Simulation summary

Task: estimate the r2SCAN+D4 result for BiAsO₂S (P2₁/c).
Answer: ΔHf -0.99 eV/atom

Task: estimate the DFT (r2SCAN) result for SrLaFeMoO6 (P21).
Answer: volumetric mass density 6.32 g cm⁻³, energy relative to the most stable decomposition products 36 meV/atom, E_coh per atom 6.01 eV/atom and density of states at the Fermi level 0.19 per eV per atom

Task: estimate the hybrid DFT (HSE06) result for rhombohedral ZrPbO₃ (R3c).
Answer: theoretical band gap 4.13 eV

Q: What does DFT (r2SCAN) give for the (011) surface plane of Mn₂GeSi (P2₁)?
A: The surface energy is 1.30 J m⁻².

Task: estimate the hybrid DFT (HSE06) result for ThBiDy₂LaO₄Te (P4mm) (remark: 4f moments left out).
Answer: net spin moment 0.00 Bohr magnetons per atom

Task: estimate the r2SCAN+rVV10 result for Sn₂Cd₂As₃P (C2).
Answer: elastic shear modulus 27 GPa and modulus of elasticity in tension 70 GPa

Task: estimate the Meep, on r2SCAN+U with the gap of HSE06 result for Ta₂Ti₂ZnCu₂O₁₂ (Pnn2).
Answer: 193 nm extinction ratio as a wire-grid polarizer 48.2 dB and 193 nm transmittance as a wire-grid polarizer 27 %

Task: estimate the DFT (r2SCAN) result for WHfLi₂N₄ (Pc).
Answer: hydrostatic piezoelectric coefficient dh 9.7 pC/N, maximum shear piezoelectric coefficient 28.7 pC/N and largest squared coupling factor of the thickness-shear mode 18.4 %